LuAs2P [Pm, no. 6] by PET-OMat-S (machine-learned potential) => E_form -0.7 eV per atom
AgCu2AsO4 [Pmn2_1, no. 31] by DFT (LDA) (remark: doubtful: it includes the strain energy of another functional's geometry) => E_form -0.9 eV per atom
K6Hg3O [C2/m, no. 12] by hybrid DFT (HSE06) => E_form -0.4 eV per atom
Rb2TeBr4 [I4/mmm] by DFT (r2SCAN) => E_form -1.4 eV per atom
La2HfO5 [C2/c, no. 15] by SevenNet-0 (machine-learned potential) => E_form -3.5 eV per atom
TiMoSi2 [Pmm2, no. 25] by DFT (PBEsol) => E_form -0.5 eV per atom
NaSnS2 [R-3m, no. 166] by hybrid DFT (HSE06) => E_form -0.7 eV per atom
Ta2Ru [P-3m1, no. 164] by SevenNet-l3i5 (machine-learned potential) => E_form -0.3 eV per atom